When Cd2Sn2As2BiSb (#5) (uniaxial strain ε = +1.2% along [100]) is calculated with PBEsol (remark: without LO-TO splitting), the highest zone-center phonon is 199 cm-1.
We ran mBEEF on HfSnGe2O8 (Cmm2) and found that its computed band gap is 2.51 eV.
When open-framework Si (Si24) (#63) (uniaxial strain ε = -0.8% along [010]) is calculated with PBEsol, the lowest optical phonon at the zone centre (negative if imaginary) is 54.05 cm⁻¹.
When RbAgGaF6 (#5) is calculated with r2SCAN, the lowest optical phonon at the zone centre (negative if imaginary) is 37.15 cm⁻¹.
We ran SevenNet-l3i5 (machine-learned potential) on RuCu (#38) and found that its formation energy is 0.27 eV/atom.
We ran HSE06 on ordered Zn0.75Cd0.25Te (#38) and found that its volume is 32.2 Å³/atom.
When BaSr2Sb2 (#164) is calculated with vdW-DF3-opt1, the bulk modulus is 30 GPa.
We ran r2SCAN+D3(BJ) on RbBe2BO3F2 (#155) and found that its static dielectric constant is 4.7.
When Na3Ag2AuF6 (C2/m) is calculated with r2SCAN, the lattice constant a is 5.616 Å, the lattice constant b is 9.709 Å, the lattice constant c is 6.820 Å, the density is 5.525 g/cm³, the mean distance to the nearest neighbour is 2.090 Å and the β of the conventional cell is 105.7 °.
When Cs3RbPd2TeSe3 (P1) is calculated with r2SCAN, the density is 5.253 g/cm³, the mean distance to the nearest neighbour is 2.962 Å, the lattice constant a is 6.959 Å, the lattice constant b is 6.998 Å, the lattice constant c is 7.812 Å and the mean distance from Se to its 2 nearest neighbours is 2.529 Å.
We ran HSE06 on Pb2ZnSnSe4 (#10) and found that its computed band gap is 0.00 eV.
We ran mBEEF on CaAgInSi2 (#119) (remark: doubtful) and found that its density of states within about 0.2 eV of the Fermi level is 0.219 states/eV per atom.